Computed values

calcium molybdenum boride (CaMoB4) in #55 by DFT-r2SCAN -> volume per atom 10.6 Å³ per atom